## CH adsorbed on Ni-terminated δ-Ni2Si(100) (axes b < a < c), 1.05 nm² cell
optB88-vdW//rev-vdW-DF2 results
remark: not checked against measurements; the surface itself rearranges; at best metastable in rev-vdW-DF2
E_f per adsorbate at 9.6 nm⁻² (average, referenced to CH4(g) and H2(g)): 2.11 eV

## atomic chlorine adsorbed as a layer on Al/Ir-terminated IrAl(110), 1.02 nm² cell
optB88-vdW//rev-vdW-DF2 results
remark: not checked against measurements; lies above a mixture of thinner and denser layers in rev-vdW-DF2
mean energy of formation per adsorbate from Cl2(g) at 10.8 per nm²: -1.50 eV

## C adlayer on the Si-terminated CoSi2(111) surface, 1.12 nm² cell
RPBE//rev-vdW-DF2 results
remark: not checked against measurements; the surface itself rearranges; at best metastable in rev-vdW-DF2; may be far too high, as forms that rebuild the surface were set aside
E_f per adsorbate at 11.7 nm⁻² (average, referenced to CH4(g) and H2(g)): 2.84 eV

## NH(ads) on θ-phase CuAl2(001), Al termination, 1.46 nm² cell
RPBE//rev-vdW-DF2 results
remark: not checked against measurements
E_f per adsorbate at 0.7 nm⁻² (average, referenced to NH3(g) and H2(g)): -0.96 eV
E_f per adsorbate at 2.7 nm⁻² (average, referenced to NH3(g) and H2(g)): -1.07 eV
E_f per adsorbate at 5.5 nm⁻² (average, referenced to NH3(g) and H2(g)): -1.09 eV

## SiCl adsorbed on Ru(0001), 1.02 nm² cell
rev-vdW-DF2 results
mean energy of formation per adspecies at a surface density of 1.0 nm⁻², relative to SiH4(g), HCl(g) and H2(g): -2.64 eV
mean energy of formation per adspecies at a surface density of 3.9 nm⁻², relative to SiH4(g), HCl(g) and H2(g): -2.72 eV
mean energy of formation per adspecies at a surface density of 5.9 nm⁻², relative to SiH4(g), HCl(g) and H2(g): -2.71 eV
mean energy of formation per adspecies at a surface density of 7.9 nm⁻², relative to SiH4(g), HCl(g) and H2(g): -2.70 eV
mean energy of formation per adspecies at a surface density of 8.8 nm⁻², relative to SiH4(g), HCl(g) and H2(g): -2.57 eV
mean energy of formation per adspecies at a surface density of 9.8 nm⁻², relative to SiH4(g), HCl(g) and H2(g): -2.45 eV

## adsorbed N(CH3)2 on the Hf/N-terminated (100) surface of HfN, 1.03 nm² cell
RPBE//rev-vdW-DF2 results
remark: not checked against measurements; the program warned about an electronic state
mean energy of formation per adspecies at a surface density of 1.0 nm⁻², relative to CH4(g), NH3(g) and H2(g): 1.51 eV
mean energy of formation per adspecies at a surface density of 1.9 nm⁻², relative to CH4(g), NH3(g) and H2(g): 1.54 eV
mean energy of formation per adspecies at a surface density of 2.9 nm⁻², relative to CH4(g), NH3(g) and H2(g): 1.54 eV
mean energy of formation per adspecies at a surface density of 3.9 nm⁻², relative to CH4(g), NH3(g) and H2(g): 1.64 eV
mean energy of formation per adspecies at a surface density of 4.9 nm⁻², relative to CH4(g), NH3(g) and H2(g): 1.79 eV
mean energy of formation per adspecies at a surface density of 5.8 nm⁻², relative to CH4(g), NH3(g) and H2(g): 2.33 eV

## OH adsorbed on Rh(111), 1.01 nm² cell
rev-vdW-DF2 results
remark: lies above a mixture of thinner and denser layers in rev-vdW-DF2
E_f per adsorbate at 6.0 nm⁻² (average, referenced to H2O(g) and H2(g)): -0.04 eV
E_f per adsorbate at 9.9 nm⁻² (average, referenced to H2O(g) and H2(g)): 0.01 eV
E_f per adsorbate at 14.9 nm⁻² (average, referenced to H2O(g) and H2(g)): 0.31 eV

## adsorbed layer of N atoms on Si-terminated C54-TiSi2(111), 1.36 nm² cell
optB88-vdW//rev-vdW-DF2 results
remark: not checked against measurements; the surface itself rearranges; lies above a mixture of thinner and denser layers in rev-vdW-DF2
mean energy of formation per adsorbate from N2(g) at 6.6 per nm²: -1.31 eV
mean energy of formation per adsorbate from N2(g) at 8.8 per nm²: -1.27 eV
mean energy of formation per adsorbate from N2(g) at 13.2 per nm²: -1.27 eV
mean energy of formation per adsorbate from N2(g) at 15.4 per nm²: -1.25 eV

## adlayer of Me-amd on Si-terminated MnP-type RhSi(011) (axes b < a < c), 1.58 nm² cell, Me-amd: N,N'-dimethylacetamidinate
RPBE//rev-vdW-DF2 results
remark: not checked against measurements
mean energy of formation per adspecies at a surface density of 4.4 nm⁻², relative to CH4(g), NH3(g) and H2(g): 6.06 eV

## layer of adsorbed CHC on Mo/Si-terminated tetragonal MoSi2(110), 1.25 nm² cell
optB88-vdW//rev-vdW-DF2 results
remark: not checked against measurements; the surface itself rearranges
E_f per adsorbate at 5.6 nm⁻² (average, referenced to CH4(g) and H2(g)): 3.14 eV
E_f per adsorbate at 6.4 nm⁻² (average, referenced to CH4(g) and H2(g)): 3.35 eV
E_f per adsorbate at 8.8 nm⁻² (average, referenced to CH4(g) and H2(g)): 3.66 eV

## Cp/Si-terminated TaSi2(10-12), 2.04 nm² cell
r2SCAN+rVV10//rev-vdW-DF2 results
remark: not checked against measurements
E_f per adsorbate at 0.5 nm⁻² (average, referenced to CH4(g) and H2(g)): 5.80 eV
E_f per adsorbate at 1.0 nm⁻² (average, referenced to CH4(g) and H2(g)): 5.83 eV
E_f per adsorbate at 1.5 nm⁻² (average, referenced to CH4(g) and H2(g)): 5.96 eV
E_f per adsorbate at 2.0 nm⁻² (average, referenced to CH4(g) and H2(g)): 6.07 eV
E_f per adsorbate at 2.9 nm⁻² (average, referenced to CH4(g) and H2(g)): 6.16 eV
E_f per adsorbate at 3.4 nm⁻² (average, referenced to CH4(g) and H2(g)): 6.24 eV

## an adlayer of CH3C on Ni/Si-terminated NiSi(111), 1.16 nm² cell
RPBE//rev-vdW-DF2 results
remark: not checked against measurements
E_f per adsorbate at 0.9 nm⁻² (average, referenced to CH4(g) and H2(g)): 2.20 eV
E_f per adsorbate at 3.5 nm⁻² (average, referenced to CH4(g) and H2(g)): 2.39 eV
E_f per adsorbate at 5.2 nm⁻² (average, referenced to CH4(g) and H2(g)): 2.47 eV

## OH adlayer on the Si-terminated ZrSi2(021) surface (c < a < b), 0.92 nm² cell
rev-vdW-DF2 results
remark: not checked against measurements; the surface itself rearranges
E_f per adsorbate at 8.7 nm⁻² (average, referenced to H2O(g) and H2(g)): -1.19 eV

## CN adsorbed on Ir(111), 1.03 nm² cell
r2SCAN+rVV10//rev-vdW-DF2 results
mean energy of formation per adspecies at a surface density of 1.0 nm⁻², relative to CH4(g), NH3(g) and H2(g): 2.55 eV
mean energy of formation per adspecies at a surface density of 1.9 nm⁻², relative to CH4(g), NH3(g) and H2(g): 2.56 eV
mean energy of formation per adspecies at a surface density of 3.9 nm⁻², relative to CH4(g), NH3(g) and H2(g): 2.61 eV
mean energy of formation per adspecies at a surface density of 5.8 nm⁻², relative to CH4(g), NH3(g) and H2(g): 2.66 eV
mean energy of formation per adspecies at a surface density of 6.8 nm⁻², relative to CH4(g), NH3(g) and H2(g): 2.74 eV
mean energy of formation per adspecies at a surface density of 7.8 nm⁻², relative to CH4(g), NH3(g) and H2(g): 2.84 eV

## layer of Cl adatoms on the (110) surface of Mo, 1.12 nm² cell
r2SCAN+rVV10//rev-vdW-DF2 results
mean energy of formation per adsorbate from Cl2(g) at 0.9 per nm²: -3.26 eV
mean energy of formation per adsorbate from Cl2(g) at 3.6 per nm²: -3.31 eV
mean energy of formation per adsorbate from Cl2(g) at 5.3 per nm²: -3.27 eV
mean energy of formation per adsorbate from Cl2(g) at 7.1 per nm²: -3.15 eV
mean energy of formation per adsorbate from Cl2(g) at 8.0 per nm²: -3.08 eV
mean energy of formation per adsorbate from Cl2(g) at 8.9 per nm²: -2.99 eV

## an adlayer of atomic N on Sc/Si-terminated ScSi(010) (axes c < a < b), 1.16 nm² cell
r2SCAN+rVV10//rev-vdW-DF2 results
remark: not checked against measurements; lies above a mixture of thinner and denser layers in rev-vdW-DF2
mean energy of formation per adsorbate from N2(g) at 3.4 per nm²: -1.28 eV
mean energy of formation per adsorbate from N2(g) at 5.2 per nm²: -1.23 eV

## SiH-covered Si-terminated NbSi2(10-12), 1.53 nm² cell
rev-vdW-DF2 results
remark: not checked against measurements
E_f per adsorbate at 0.7 nm⁻² (average, referenced to SiH4(g) and H2(g)): -0.79 eV
E_f per adsorbate at 2.0 nm⁻² (average, referenced to SiH4(g) and H2(g)): -0.84 eV
E_f per adsorbate at 3.9 nm⁻² (average, referenced to SiH4(g) and H2(g)): -0.82 eV
E_f per adsorbate at 5.9 nm⁻² (average, referenced to SiH4(g) and H2(g)): -0.70 eV
E_f per adsorbate at 7.8 nm⁻² (average, referenced to SiH4(g) and H2(g)): -0.57 eV
E_f per adsorbate at 9.8 nm⁻² (average, referenced to SiH4(g) and H2(g)): -0.48 eV

## an adlayer of NH on Al-terminated Al3Ta(110), 1.4 nm² cell
r2SCAN+rVV10//rev-vdW-DF2 results
remark: not checked against measurements; the surface itself rearranges
E_f per adsorbate at 10.8 nm⁻² (average, referenced to NH3(g) and H2(g)): -0.69 eV
E_f per adsorbate at 12.9 nm⁻² (average, referenced to NH3(g) and H2(g)): -0.63 eV
E_f per adsorbate at 15.1 nm⁻² (average, referenced to NH3(g) and H2(g)): -0.58 eV

## an adlayer of atomic P on Pt(111), 1.29 nm² cell
optB88-vdW//rev-vdW-DF2 results
remark: the surface itself rearranges; may be far too high, as forms that rebuild the surface were set aside
E_f per adsorbate at 14.8 nm⁻² (average, referenced to PH3(g) and H2(g)): -0.81 eV

## P adatoms on the mixed Ru–Si-terminated (110) surface of CsCl-type RuSi, 0.97 nm² cell
rev-vdW-DF2 results
remark: not checked against measurements
E_f per adsorbate at 1.0 nm⁻² (average, referenced to PH3(g) and H2(g)): -0.83 eV
E_f per adsorbate at 4.1 nm⁻² (average, referenced to PH3(g) and H2(g)): -0.86 eV
E_f per adsorbate at 6.2 nm⁻² (average, referenced to PH3(g) and H2(g)): -0.84 eV
E_f per adsorbate at 8.2 nm⁻² (average, referenced to PH3(g) and H2(g)): -0.78 eV
E_f per adsorbate at 10.3 nm⁻² (average, referenced to PH3(g) and H2(g)): -0.73 eV
E_f per adsorbate at 14.4 nm⁻² (average, referenced to PH3(g) and H2(g)): -0.52 eV

## adlayer of dmap on Si-terminated NiSi2(111), 1.15 nm² cell, dmap: 1-dimethylamino-2-propoxide
RPBE//rev-vdW-DF2 results
remark: not checked against measurements
mean energy of formation per adspecies at a surface density of 0.9 nm⁻², relative to CH4, H2O, NH3 and H2 gases: 5.07 eV
mean energy of formation per adspecies at a surface density of 1.7 nm⁻², relative to CH4, H2O, NH3 and H2 gases: 5.22 eV
mean energy of formation per adspecies at a surface density of 2.6 nm⁻², relative to CH4, H2O, NH3 and H2 gases: 5.31 eV
mean energy of formation per adspecies at a surface density of 3.5 nm⁻², relative to CH4, H2O, NH3 and H2 gases: 5.56 eV
mean energy of formation per adspecies at a surface density of 4.3 nm⁻², relative to CH4, H2O, NH3 and H2 gases: 6.07 eV
mean energy of formation per adspecies at a surface density of 5.2 nm⁻², relative to CH4, H2O, NH3 and H2 gases: 6.59 eV

## N(CH3)2-covered Si-terminated Mo5Si3(110), 1.01 nm² cell
RPBE//rev-vdW-DF2 results
remark: not checked against measurements; the surface itself rearranges; a forced packing, past saturation
mean energy of formation per adspecies at a surface density of 8.0 nm⁻², relative to CH4(g), NH3(g) and H2(g): 4.52 eV

## atomic Al adsorbed on Al/Ni-terminated NiAl(110), 0.94 nm² cell
r2SCAN+rVV10//rev-vdW-DF2 results
remark: not checked against measurements; lies above a mixture of thinner and denser layers in rev-vdW-DF2
adsorbate formation energy averaged over the layer, 4.3 nm⁻², taking Al(s) as the zero of energy for Al: -0.07 eV
adsorbate formation energy averaged over the layer, 6.4 nm⁻², taking Al(s) as the zero of energy for Al: -0.16 eV
adsorbate formation energy averaged over the layer, 8.5 nm⁻², taking Al(s) as the zero of energy for Al: -0.24 eV
adsorbate formation energy averaged over the layer, 10.7 nm⁻², taking Al(s) as the zero of energy for Al: -0.27 eV

## an adlayer of CH on N-terminated ε-TaN(10-11), 1.12 nm² cell
optB88-vdW//rev-vdW-DF2 results
remark: not checked against measurements; the surface itself rearranges
E_f per adsorbate at 11.6 nm⁻² (average, referenced to CH4(g) and H2(g)): 1.89 eV